Computed values

## gaseous IrMeF3, name: trifluoro(methyl)iridium
ωB97M-V//ωB97X-D3(BJ) results
remark: a ground state's spin is unsure
doublet–quartet electronic energy gap (E<sub>D</sub> − E<sub>Q</sub>): 0.02 eV

## amorphous In-Ga-Zn oxide (In:Ga:Zn = 1:3:6), O atom (bonded to 1 Ga and 3 Zn; to 1 Ga and 2 Zn without the defect; 2.94 Å from the defect) at an O vacancy holding two H (charge +2; as one H on metal and a hydroxyl; the missing O was bonded to 1 Ga and 3 Zn; nearest metals Ga at 1.7 Å, Zn at 2.0 Å, Zn at 2.1 Å, Zn at 2.4 Å and Ga at 3.3 Å)
HSE06 on r2SCAN geometries results
remark: such values missed their lab check; a learned potential made the glass; includes a lasting rearrangement of the glass
¹⁷O NMR quadrupolar coupling parameter C_Q: -3.46 MHz

## single Sn interstitial in amorphous sp² BN, Fermi level in the centre of the gap
r2SCAN+rVV10 on r2SCAN geometries results
remark: not checked against measurements; the glass is a bond-switching model; no lower charge was tried; the guest binds to a flaw of the glass in some cells; an electronic state is unsure
equilibrium charge state: 0.00 e

## hydrogenated amorphous silicon carbonitride (SiCN:H) with 39% H (modelled as Si36N22C28H54), reaction Si-CH3 + HF → Si-F + CH4 of one molecule with one Si-CH3 bond, at one 1.86 Å bond picked as typical, with the attacked Si bonded to 3 N and 1 C, and the leaving C to 3 H and 1 Si at angles of 109°, 112° and 113° to the bond, with the molecule beside it, before it reacts
r2SCAN+rVV10 results
remark: the glass is a bond-switching model
interatomic distance from the attacked Si center to the leaving-group C: 1.86 Å
Si–F distance (attacked atom to the molecule's F): 3.61 Å
distance between the F of the molecule and the transferred H: 0.99 Å
separation between the departing carbon and the hydrogen being transferred: 3.62 Å

## NH2 adsorbed on chlorinated monoclinic HfO2(-111), with 2.3 terminal Cl and 6.9 bridging Cl per nm², coverage 0.76 per nm², intact
r2SCAN+rVV10 results
shortest bond from adsorbate N to surface Hf: 2.29 Å
closest H···Cl hydrogen-bonding contact, adsorbate N-H as donor: 2.57 Å
largest Δd(N-H) on adsorption: -0.008 Å

## zinc-blende GeSi, substitutional Ni on the Si site, ordered model, charge q = 0
r2SCAN + T-matrix and Boltzmann transport results
remark: this method missed its lab check; rough, as its electronic state depends on the k-points; the real, disordered material conducts heat much less well
threshold defect concentration (10% decrease in lattice thermal conductivity κ<sub>lat</sub>, 300 K): 4.1e+17 per cm³
threshold defect concentration (50% decrease in lattice thermal conductivity κ<sub>lat</sub>, 300 K): 1e+19 per cm³

## free-standing (110) slab of polar orthorhombic (Pca21) Hf<sub>0.5</sub>Zr<sub>0.5</sub>O<sub>2</sub> with 16 cation layers, clean slab, c as the polar axis, Hf layers alternating with Zr layers
r2SCAN+rVV10 results
remark: not checked against measurements
ratio of mid-film to bulk polar displacement along the bulk polar direction: 100 %
absolute in-plane polar displacement of the cations with respect to the anions at mid-film: 0.289 Å
magnitude of the cation off-centring relative to the anions, perpendicular to the surface, at the centre of the film: 0.000 Å

## wurtzite GaN (P6<sub>3</sub>mc, hexagonal), Al–vacancy complex (Al<sub>Ga</sub>–V<sub>Ga</sub>), charge -1, spin 1, about C1 symmetry, nucleus: Ga with 4 N at 1.92 to 1.96 Å, 1.92 Å from the atom with the most spin, the 2nd highest in isotropic coupling's size of 3 such
DD-PBE0 on HSE06 geometries results
⁶⁹Ga quadrupolar coupling constant C<sub>Q</sub>: 11.3 MHz
∫(ρ↑ − ρ↓) dV over the atom's Voronoi cell: -0.004 electrons

## one Y atom on free-standing pristine monolayer 1T-SnS2, where it lands, in a periodic sheet of 48 atoms
HSE06+rVV10 on r2SCAN+rVV10 geometries results
remark: the spin state depends on the k-mesh
top filled electronic level, measured from the vacuum level on the side where the atom sits: -4.58 eV
absolute LUMO level on the vacuum scale, atom side: -4.31 eV

## bcc-Mo(100) + 1 N adatom/cell, in-plane cell area 159 Å²
r2SCAN results
remark: the bare face reconstructs in this cell
mean interatomic distance of bonded Mo–N pairs linking added atoms and substrate: 2.16 Å

## amorphous Si<sub>3</sub>N<sub>4</sub> with surface densities of 4.3 NH<sub>2</sub> and 4.3 NH per nm², reaction [C5H7O2]* + HfCp2Cl2 → Cl* + [C5H7O2]Hf(C5H5)2Cl (HfCp2Cl2 = dichlorobis(cyclopentadienyl)hafnium) at a full inhibitor layer of acetylacetone (enol) (bound by Hacac + NH2* → C5H7O2* + NH3; 3.4 per nm²), in-plane cell area 1.16 nm², pressure of the gas 10 Pa
transition-state theory on HSE06-D3(BJ)//r2SCAN+rVV10 results
remark: not checked against measurements; from a constrained structure, not a true saddle; its edge-sharing tetrahedra may be unusually reactive; one patch of a glass that a learned potential made; the slab has a lower form; with estimated vibrations
Arrhenius activation energy of the reaction from the adsorbed state at 250 °C: 5.85 eV
log10 of the first-order rate constant for reaction of the adsorbed species, in s⁻¹, at 250 °C: -45.0
log10 of the reaction probability per impingement at T = 250 °C: -55.9

## gaseous Co(CH2CHCH2)(CO)3
PBE0-D3(BJ) results
d<sub>min</sub>(Co-C), centre to ligand: 1.755 Å
length of the longest bond between the Co center and a ligand C atom: 2.07 Å
IAO charge on the central Co: 0.68 e
Bader charge on the central Co: 0.58 e

## the gas-phase dissociative ionization e⁻ + NiCl2(NH3) → NiCl(NH3)⁺ + Cl + 2 e⁻
B2GP-PLYP-D3(BJ)//ωB97X-D3(BJ) results
remark: not checked against measurements
thermodynamic energy threshold E<sub>thr</sub> at 0 K: 11.11 eV

## polar orthorhombic (Pca21) Hf<sub>0.5</sub>Zr<sub>0.5</sub>O<sub>2</sub> with Ce on 6.25% of the cation sites, (111) film, -2% biaxial strain, Hf<sub>15</sub>Zr<sub>15</sub>Ce<sub>2</sub>O<sub>64</sub> SQS cell, homogeneous polarization switching with polar and spacer layers interchanged
LDA results
remark: not checked against measurements
transition-state energy for polarization switching, relative to the initial polar state: 30.4 meV per formula unit
energy difference between the reversed and initial states at fixed dopant positions: -1.1 meV per formula unit
P<sub>sp</sub> (half the switching charge along c): 56.0 μC cm⁻²

## the gas-phase reaction IrCp(CO)2 → IrCp(CO) + CO
CCSD(T)//PBE0-D3(BJ) results
remark: not checked against measurements; a ground state's spin is unsure
bond dissociation enthalpy at 298 K: 283.9 kJ/mol

## Cl atom loss from gaseous TiF<sub>3</sub>Cl to form TiF<sub>3</sub>
r2SCAN-D4//ωB97X-D3(BJ) results
remark: not checked against measurements
bond dissociation energy D_0: 4.38 eV

## antipolar Pbca-ZrO<sub>2</sub> with 18.8% of the host cations replaced by scandium and 4.69% of the oxygen sites left vacant to compensate, zero pressure, one Zr<sub>26</sub>Sc<sub>6</sub>O<sub>61</sub> SQS
HSE06 on r2SCAN+rVV10 geometries results
remark: not checked against measurements; a more distorted form of the stress-free polar phase is lower
HOMO energy relative to the polar Pca2_1 phase, anion-aligned: -0.08 eV
E<sub>CBM</sub> − E<sub>CBM</sub>(polar Pca21 phase), aligned at the anions: 0.25 eV

## ZnTe (F-43m), Be on Zn's site at the intrinsic stacking fault on (111), charge 0
HSE06 on r2SCAN geometries results
remark: not checked against measurements
segregation energy at the site closest to the fault plane (negative = bound): 0.016 eV
segregation energy at the lowest-energy site near the fault (negative = bound): 0.000 eV

## hexagonal SiC (P6<sub>3</sub>mc, hexagonal), C self-interstitial at the C-core basal 90° Shockley partial, 4H polytype, Burgers vector 1/3⟨1-100⟩, line along ⟨11-20⟩, glide plane (0001), core structure: glide set, with the double-period reconstruction, one defect per 12.3 Å of line
r2SCAN results
bulk defect relaxation volume (q = 0): 13.3 Å³

## bare C54-TiSi2(001), surface Si atom (bonded to 2 Si and 4 Ti, and to Ru of the adsorbate; 0.1 Å above the adsorbate-free surface's top heavy atom) beside intact adsorbed RuCp2, coverage 0.64 per nm²
r2SCAN ΔSCF on r2SCAN+rVV10 geometries results
remark: its lab check passed, but had no case like this; the thin slab distorts; the surface is metastable, as it has a lower form; partly dissociated, with a bond stretched by over 18%
Si 2p3/2 core-level binding energy relative to E<sub>F</sub> (calibrated against one experimental peak): 99.24 eV
silicon 2p3/2 core-electron binding energy shift (ΔCEBE) from the same level in the substrate: 0.27 eV
Si 2p3/2 initial-state shift vs. the substrate line: 0.30 eV
relaxation contribution to the Si 2p3/2 chemical shift with respect to the substrate peak: -0.03 eV

## clean Ru(0001), MoF6 adsorbed, supercell area of 1.01 nm²
optB88-vdW//r2SCAN+rVV10 results
remark: not checked against measurements
energy change on adsorption of the intact molecule (negative if bound): -1.60 eV

## OH-terminated α-Al<sub>2</sub>O<sub>3</sub>(0001) with 15.3 bridging OH nm⁻², band of the O-H stretch of hydrogen-bonded OH bonded to two Al (2 modes per cell) at the reacting site before the step O-H* + MoCl5 → O-MoCl4* + HCl, simulation cell of 1.4 nm²
rev-vdW-DF2 results
remark: not checked against measurements
IR intensity per cell from the dynamic dipole normal to the surface: 0.4 km/mol

## w-CoO(0001) with a bridging OH density of 5.7 × 10¹⁴ cm⁻² (Co native oxide model), reaction MoO2Cl2 → MoO2Cl* + Cl* at a full inhibitor layer of acetic acid (bound by AcOH + OH* → C2H3O2* + H2O; 5.7 per nm²), supercell area of 1.40 nm²
rev-vdW-DF2//r2SCAN+rVV10 results
remark: not checked against measurements; from a constrained structure, not a true saddle; this method nearly closes the oxide's gap
ΔE‡ relative to the separated reactants: 1.20 eV
increase in TS energy caused by the inhibitor, relative to the uninhibited surface, each at its best site: 3.27 eV

## non-crystalline InGaZnO<sub>4</sub> formed by cooling at 270 kelvin per picosecond, H atom (of a hydroxyl; nearest O at 0.982 and 1.71 Å; its O has Ga at 1.85 Å (which has 4 O), Ga at 1.99 Å (5 O)) at interstitial H (charge +1; as a hydroxyl; nearest metals Ga at 2.3 Å, Zn at 2.5 Å, Zn at 2.6 Å, Ga at 2.6 Å and Zn at 2.8 Å)
HSE06 on r2SCAN geometries results
remark: such values missed their lab check, which had only other elements; a learned potential made the glass; includes a lasting rearrangement of the glass
²H quadrupolar coupling constant (C_Q): 0.234 MHz
η (EFG): 0.12

## the gas-phase dissociation InH(OMe)2⁺ (rearranged) → In(OMe)2 + H⁺
ωB97M-V//ωB97X-D3(BJ) results
remark: not checked against measurements
energy of dissociation at 0 K: 8.14 eV

## Hf_Al at the 180° (21-30) domain wall in wurtzite AlN, IDB* structure, kink-kink separation 2.5 cells, kink-mediated wall motion using the existing kinks, defect charge state q = +1, areal density 1/(123 Å²) on the wall
PBEsol on r2SCAN+rVV10 geometries results
remark: not checked against measurements; uncorrected for its images' field, which can attract the wall
migration barrier for the domain-wall step through the defect, easier direction: 0.979 eV
barrier to the wall stepping through the defect in the less favourable direction: 0.986 eV
maximum cumulative energy rise as the domain wall passes the defect, easier direction: 1.456 eV
largest overall uphill energy for the domain wall to get past the defect, harder of the two directions: 1.456 eV

## elementary step BHF* + * → BF* + H* on Ir(211)
RPBE//rev-vdW-DF2 results
remark: the saddle is mainly another motion than the bond's breaking
forward activation barrier from the adsorbed reactant: 0.02 eV

## face-centered cubic Co, substitutional Li impurity
RPBE results
local moment of the impurity atom: 0.0 μB
difference in total spin moment between the defective and perfect supercells, M(defect) − M(perfect): -2.0 μB

## bcc Mo(110) / 3 atomic planes of Ta-terminated rock-salt TaN(111) / fcc Cu(111) junction, lowest layer named first, shared in-plane supercell holding 10:9:12 surface cells, peak strain 3.8%, angle between close-packed rows across the lower interface 0°, across the upper 29°
r2SCAN + Landauer transport results
remark: this method missed its lab check on sharp joins of pure metals; an idealized interface
Sharvin-corrected specific resistance: 2.17 fΩ m²
average reflection probability R for electrons incident from the lower Mo side: 71.5 %
⟨R⟩ for electrons impinging from the top Cu lead: 70.5 %
ballistic Landauer conductance per unit area: 0.3278 ×10¹⁵ S/m²

## diffusion of the interstitial H along the Σ5 (001) twist grain boundary in diamond-cubic Si, in the 0 charge state
PBEsol results
remark: not checked against measurements
segregation energy relative to the same defect in bulk Si (negative = favorable): -0.54 eV

## tetragonal Al<sub>3</sub>V (I4/mmm, tetragonal), randomly distributed V vacancies, 6.2 point defects per 100 sites of the D0₂₂ lattice, corresponding to 25% of the vanadium sites, atomic motion neglected, mean over crystal directions
LDA + Kubo-Greenwood on PBEsol geometries results
remark: not checked against measurements; unreliable and perhaps mostly an artifact, as the method gives even the perfect crystal a sizable resistivity; the host has few or slow carriers, so it may be off severalfold
residual resistivity ρ<sub>0</sub>: 325 μΩ-cm
concentration-normalised residual resistivity of the defects: 52 μΩ cm per % of sites

## amorphous In-Ga-Zn oxide (In:Ga:Zn = 3:1:2), O atom (of a hydroxyl; neighbours In at 2.20 Å (which has 6 O), In at 2.23 Å (6 O), In at 2.27 Å (5 O); H at 0.999 Å; 1.0 Å from the defect) at interstitial H (charge +1; as a hydroxyl; nearest metals In at 2.6 Å, In at 2.6 Å, In at 2.7 Å, Ga at 2.8 Å and Ga at 2.9 Å)
r2SCAN ΔSCF results
remark: a learned potential made the glass; without the cell's charged background, about 0.2 eV higher per unit of positive charge
O 1s binding energy relative to the average for oxygen in the defect-free film: 1.34 eV